First-principles data

Within LAK on r2SCAN geometries, an In atom (bonded to 6 O; 2.57 Å from the defect) at an O vacancy (charge 0; the missing O was bonded to 3 In; nearest metals In at 1.3 Å, In at 1.9 Å, In at 2.6 Å, In at 3.6 Å and Zn at 3.8 Å) in a-InGaZnO (In:Ga:Zn = 3:1:2) (remark: such values missed their lab check, which had only other elements; a learned potential made the glass) is found to have a quadrupole coupling C_Q of ¹¹⁵In of -279 MHz.

the intermediate species in Si–O bond rupture through attack of OH⁻ on Si(OH)$_{3}$-OSiH$_{3}$ (a molecular model of SiO$_{2}$) in aqueous medium (no further explicit waters, etchant at 1 mol/L, associative path; at this point: adduct) was studied in B3LYP-D4/C-PCM, where its Si-O distance (bond to the leaving group) equals 1.790 Å.

Within rev-vdW-DF2//r2SCAN+rVV10, the removal of one surface atom as InF3(g) on fluorinated bixbyite In2O3(111), with 3.4 bridging F per nm², after replacing 1.7 O per nm² by 2 F each (1.78 nm² cell) (remark: not checked against measurements; an upper bound) is found to have a removal energy (at the easiest site found, with any ligands taken from the surface) of 4.83 eV.

CO$_{2}$(ads) → CO(ads) + O(ads) on Ir(111) at an O precoverage of 5.8 nm⁻² (1.03 nm² surface supercell) was studied in harmonic transition-state theory on rev-vdW-DF2 (remark: this method missed its lab check on clean surfaces' barriers; the barrier may be too high, as the path starts above the reactants' lowest state), where its log10 of the forward rate constant in s⁻¹ (200 °C) equals 1.9, its log10 of the forward rate constant in s⁻¹ (300 °C) equals 3.4, its log10 of the forward rate constant in s⁻¹ (400 °C) equals 4.5, its log10 of the backward rate constant in s⁻¹ (300 °C, per site at unit coverages) equals 3.0 and its log10 of the reaction probability per collision from the gas (300 °C, if the layer doesn't block it) equals -8.8.

Within HSE06 (partly with r2SCAN force constants) + T-matrix and Boltzmann transport, interstitial Ag (Ag$_{i}$) in diamond cubic Si (q = +1, defect density 1×10²⁰ cm⁻³, without phonon-carrier scattering) (remark: the same calculation in r2SCAN missed its lab check on dopants that give free carriers) is found to have a lattice thermal conductivity at 300 K (free paths limited by boundaries to 20 nm) of 13.2 W/(m K), a lattice thermal conductivity at 300 K (free paths limited by boundaries to 100 nm) of 24.9 W/(m K) and a lattice thermal conductivity at 300 K (free paths limited by boundaries to 1000 nm) of 36.7 W/(m K).

single Au atom on free-standing graphene with a six-atom vacancy (one ring removed) whose 6 edge atoms are substituted by O (in its adsorbed configuration) was studied in r2SCAN+rVV10, where its Bader charge of Au equals -0.13 e, its Hirshfeld moment of Au equals 0.54 μB, its net spin moment equals 1 μB and its shortest Au-C distance equals 2.19 Å.

Within harmonic transition-state theory on RPBE//rev-vdW-DF2, the reaction cyclo[CCH2CHCHCHCHCH2CH]* → cyclo[CCH2CHCHCHCHCHCH]* + H* on Al-terminated θ-CuAl2(001) is found to have a log10 of the forward rate constant in s⁻¹ (200 °C) of -0.4, a log10 of the forward rate constant in s⁻¹ (300 °C) of 1.8, a log10 of the forward rate constant in s⁻¹ (400 °C) of 3.4 and a log10 of the backward rate constant in s⁻¹ (300 °C, per site at unit coverages) of 5.0.

Within r2SCAN+rVV10, an inhibitor layer of HCOOH (bound by HCOOH → CHO2* + ½ H2) on Mo(110) (clean surface) (supercell area 1.54 nm², surface density 0.7 molecules per nm²) is found to have a work function of 4.63 eV.

Interstitial P (P$_{i}$) in rutile TiO$_{2}$ (P4$_{2}$/mnm, no. 136) was studied in r2SCAN with HSE06 band edges + a polaron self-interaction correction (remark: a lower state may be missing; an unsure finite-size correction; such peaks were too low in GaN), where its emission peak if radiative (hole capture at charge +4) equals 2.47 eV.

gaseous C2F5I (name: pentafluoroiodoethane) was studied in ωB97X-D3(BJ), where its shortest C-F bond length equals 1.332 Å, its longest C-F bond length equals 1.342 Å, its C-C distance equals 1.552 Å and its C-I bond length equals 2.128 Å.

Sn_Se defect in a free-standing 2H-MoSe$_{2}$ monolayer was studied in HSE, where its most stable charge with Fermi level in mid gap equals 0.00 e, its highest stable charge equals 1 e and its lowest stable charge equals -1 e.

An O atom (in Cl3MoO; bonded to Mo) of the adsorbed product of the step O-H* + MoOCl4 → O-MoOCl3* + HCl on hydroxylated monoclinic HfO2(-111), with 2.3 terminal OH and 2.3 bridging OH per nm² (coverage 0.76 per nm²) was studied in r2SCAN ΔSCF on r2SCAN+rVV10 geometries (remark: its lab check passed, but had no case like this; the product may have lower forms), where its initial-state part of the O 1s shift (relative to the substrate's own line) equals 1.28 eV.

HfO$_{2}$ doped with 6.25% W (cation-site basis) in the polar orthorhombic Pca2_1 phase, with 3.12% cation vacancies (cation-site basis) as charge compensation (cell relaxed to zero stress, single Hf$_{29}$W$_{2}$O$_{64}$ SQS, all units switched together via the tetragonal structure) was studied in r2SCAN+rVV10 (remark: the tetragonal structure is distorted), where its mean travel of the anions relative to the cations equals 0.575 Å and its effective charge of an anion over its travel equals -1.93 e.

Within HSE06 on r2SCAN geometries, an ordered alloy formed by replacing 1 out of every 8 Al atoms with Si in AlN (P6$_{3}$mc, no. 186) (wurtzite, charge-neutral Al$_{7}$SiN$_{8}$ supercell, space group P3m1, uniaxial tension along [0001], other stress components relaxed) (remark: on a coarse k-mesh that may miss the band edges) is found to have a band gap (from the highest filled to the lowest empty level, so zero if the guest adds carriers, at r2SCAN's highest stress) of 0.00 eV.

Within HISS, Sn_Zn with added H near the a-Al$_{2}$O$_{3}$/a-InGaZn$_{4}$O$_{7}$ interface (depth in a-InGaZn$_{4}$O$_{7}$ = 2.3 Å, relative to interface 1) (remark: one site in one model; a metastable level in HSE06; the glass itself may hold the carrier; the same calculation in HSE06 missed its lab check) is found to have a transition level above valence band of amorphous InGaZn4O7 (+2/+1) of 2.67 eV.

Within HSE, monoclinic (P21/c) HfO2 with Ta on 3.12% of the cation sites and N on 1.56% of the anion sites (stress-free, one quasi-random Hf31TaO63N cell) (remark: not checked against measurements) is found to have a mean optical permittivity of 4.34.

Within r²SCAN, Ti segregant at the Σ3 (111)[1$\bar{1}$0] STGB in bcc W (preferred segregation site, areal solute density 1/0.70 nm⁻²) is found to have a shortest Ti-W distance from the solute of 2.90 Å, a Bader charge of the Ti solute of 1.37 e, a Hirshfeld magnetic moment of the Ti solute of 0.00 μB and a Voronoi volume of the Ti solute of 19.3 Å³.

the thermal ALD recipe for CoAl on CoAl(110) (Al/Co termination, pulse 1: Co(acac)3, pulse 2: AlH(CH$_{3}$)$_{2}$) (doses: 10 Pa for 2 s then 100 Pa for 10 s, with 5 s purges, acac: acetylacetonate) was studied in a mean-field microkinetic model on RPBE//rev-vdW-DF2 (worse than guessing on published processes) (remark: this model missed its lab check; the model has no sink for the precursor's carbon, so any that stays limits growth; no growth of CoAl, with solid C favoured; that may be false, as this functional puts deposition too far uphill; not yet steady), where its net Al growth per cycle (300 °C) equals 0.028 atoms/nm², its net Co growth per cycle (300 °C) equals 0.00 atoms/nm², its net Al growth per cycle (400 °C) equals 0.026 atoms/nm² and its net Co growth per cycle (400 °C) equals 0.00 atoms/nm².

Within transition-state theory on optB88-vdW//r2SCAN+rVV10 (no better than guessing on published processes), the initial uptake of RuO4 with no inhibitor on bare Pt(111) as against amorphous SiO$_{2}$ with 4.1 × 10¹⁴ OH/cm² (precursor partial pressure 10 Pa) (remark: r2SCAN+rVV10 missed its lab check on sticking probabilities; first steps on ideal surfaces, not a film's selectivity; one patch of a glass that a learned potential made; the limits are for a further step that takes 1 s or no time; the slab has a lower form; this approach missed its lab check on selectivity; uptake on Pt(111) may be too high) is found to have a lower limit of log10 of the uptake rate on Pt(111) over that on SiO2 (150 °C) of 10.1, a lower limit of log10 of the uptake rate on Pt(111) over that on SiO2 (250 °C) of 9.0, a lower limit of log10 of the uptake rate on Pt(111) over that on SiO2 (350 °C) of 4.0, a upper limit of log10 of the uptake rate on Pt(111) over that on SiO2 (150 °C) of 22.2, a upper limit of log10 of the uptake rate on Pt(111) over that on SiO2 (250 °C) of 21.1 and a upper limit of log10 of the uptake rate on Pt(111) over that on SiO2 (350 °C) of 20.3.

Within DFT-LDA, wurtzite GaN with Sc on 41.7% of the cation sites (stress-free, one quasi-random Ga28Sc20N48 cell, lowest unconstrained path found for polarization reversal in 48 formula units) (remark: not checked against measurements) is found to have a switching barrier of 71.6 meV per formula unit.

Within r2SCAN+rVV10//rev-vdW-DF2, on Ru(10$\bar{1}$1), the step Ru(cyclo-CCHCHCHCHCH)(a) → Ru(a) + cyclo-CCHCHCHCHCH(a) (remark: this method puts whole depositions too far uphill) is found to have a reaction energy (each species adsorbed separately) of -0.13 eV.

Within ωB97M-V//ωB97X-D3(BJ), a ligand-exchange intermediate for Nb(CH$_{3}$)$_{3}$Cl$_{2}$(g) + BH$_{3}$(g) → NbH(CH$_{3}$)$_{3}$Cl(g) + BH$_{2}$Cl(g) (singlet state, old and new bonds both present) (remark: not checked against measurements) is found to have an enthalpy at 298 K relative to the separated reactants of -83.7 kJ/mol.

Within LAK ΔSCF on r2SCAN geometries, an O atom (neighbours Ga at 1.94 Å (which has 3 O), Ga at 1.94 Å (4 O), Zn at 2.17 Å (4 O), In at 2.27 Å (4 O); 2.7 Å from the defect) at an O vacancy holding one H (charge +1; as H on metal; the missing O was bonded to 1 In and 2 Ga; nearest metals Ga at 1.8 Å, Ga at 1.8 Å, In at 2.2 Å, Zn at 3.4 Å and In at 3.4 Å) in a-InGaZnO$_{4}$ at a low density of 5.53 g/cm³ (remark: not checked against measurements; a learned potential made the glass; without the cell's charged background, about 0.2 eV higher per unit of positive charge) is found to have a core-level O 1s binding-energy shift (relative to its element's mean in the defect-free film) of 1.42 eV.

gaseous GaCl(OiPr) (name: chloro(isopropoxo)gallium) was studied in binary-encounter-Bethe (BEB) theory on Hartree-Fock orbitals with an ωB97M-V threshold (remark: not checked against measurements), where its electron-impact ionization rate coefficient (Maxwellian electrons, kT = 2 eV) equals 3e-16 m³/s, its electron-impact ionization rate coefficient (Maxwellian electrons, kT = 3 eV) equals 2.5e-15 m³/s, its electron-impact ionization rate coefficient (Maxwellian electrons, kT = 5 eV) equals 1.7e-14 m³/s and its electron-impact ionization rate coefficient (Maxwellian electrons, kT = 10 eV) equals 9.6e-14 m³/s.